compound  system  functional  remark  result
5-cation-layer unsupported (101) slab of polar Pmn2_1 HfO<sub>2</sub>  3.4 × 5.1 × 3.8 Å cell setting, bare surfaces identified by the as-cleaved polarization direction  r²SCAN+rVV10  this method missed its lab check; the film left that phase as it relaxed, and what it became depends on the search  relative change in interlayer spacing from the bulk value for cation layers 1 and 2 (layer 1 at the positive face of the polarisation) 4.6 %; relative change in interlayer spacing from the bulk value for cation layers 2 and 3 (layer 1 at the positive face of the polarisation) 4.6 %; relative change in interlayer spacing from the bulk value for cation layers 3 and 4 (layer 1 at the positive face of the polarisation) 3.7 %; relative change in interlayer spacing from the bulk value for cation layers 4 and 5 (layer 1 at the positive face of the polarisation) 7.3 %
substrate-free ZrO<sub>2</sub> film with a thickness of 4 cation layers, cut parallel to the (011) plane of the polar Pca21 crystal  polar direction c, 38 Å² surface cell with 1 H⁺ attached to the negative face and 1 OH⁻ to the positive face  r²SCAN+rVV10  not checked against measurements  relative change in interlayer spacing from the bulk value for cation layers 1 and 2 (layer 1 at the positive face of the polarisation) -24.7 %; relative change in interlayer spacing from the bulk value for cation layers 2 and 3 (layer 1 at the positive face of the polarisation) 15.3 %; relative change in interlayer spacing from the bulk value for cation layers 3 and 4 (layer 1 at the positive face of the polarisation) -13.6 %
substrate-free Hf<sub>0.5</sub>Zr<sub>0.5</sub>O<sub>2</sub> film with a thickness of 8 cation layers, cut parallel to the (101) plane of the polar Pca21 crystal  polar axis c, Hf and Zr in alternate planes, with 1 × (O replaced by N on the positive face and O replaced by F on the negative face) per 37 Å² cell  r²SCAN+rVV10  not checked against measurements  relative change in interlayer spacing from the bulk value for cation layers 1 and 2 (layer 1 at the positive face of the polarisation) -7.0 %; relative change in interlayer spacing from the bulk value for cation layers 2 and 3 (layer 1 at the positive face of the polarisation) 0.1 %; relative change in interlayer spacing from the bulk value for cation layers 3 and 4 (layer 1 at the positive face of the polarisation) 1.5 %; relative change in interlayer spacing from the bulk value for cation layers 4 and 5 (layer 1 at the positive face of the polarisation) 0.2 %; relative change in interlayer spacing from the bulk value for cation layers 5 and 6 (layer 1 at the positive face of the polarisation) -1.7 %; relative change in interlayer spacing from the bulk value for cation layers 6 and 7 (layer 1 at the positive face of the polarisation) 5.3 %